DFT results

Hf4NbN5 (P6_3/mmc) | r²SCAN | formation energy: -1.7 eV per atom
(100)-oriented La6Pt2N surface (P2_1/c) | r²SCAN | work function: 2.7 eV
CsIO3 (R3m) | G0W0@r²SCAN | calculated excess of the least direct gap over the band gap by G0W0, before the exciton: 0.00 eV
KAlSb4 (Pnma) | r²SCAN | shear modulus: 17 GPa | Young's modulus: 41 GPa
Bi2Ge2Se5 (P-3m1) | r²SCAN+rVV10 | density: 6.83 g/cm³ | energy above competing phases: 41 meV/atom | cohesive energy: 3.28 eV/atom
indium antimonide | HSE06 | calculated least direct gap: 0.26 eV [experiment: band gap = 0.18 eV (cubic, 300 K)]
(201)-oriented As2Se2S surface (Pnma) | r²SCAN+rVV10 | surface energy: 0.3 J/m²
Ca4MgAu (F-43m), neutral Mg vacancy | r²SCAN | change of the net moment by a vacancy: 0.00 μB